| compound | space group | theory | remark | result |
|---|---|---|---|---|
| NiAlSi (nickel aluminum silicide) | P3m1, trigonal | r2SCAN | - | shear modulus 59 GPa; Young's modulus 156 GPa |
| Rb2PtSe2 (rubidium platinum selenide) | Immm, orthorhombic | G0W0@r²SCAN (with r²SCAN's spin-orbit coupling added) | - | computed least direct gap by G0W0 with spin-orbit coupling 2.91 eV; computed excess of the least direct gap over the band gap by G0W0 with spin-orbit coupling 0.51 eV |
| Na2IrB | Immm | r2SCAN | - | energy of formation 0.29 eV per atom |
| (331)-oriented intermetallic Au2HfAl surface | Fm-3m, cubic | r2SCAN | perhaps lowered by a distortion | surface energy 1.28 J/m² |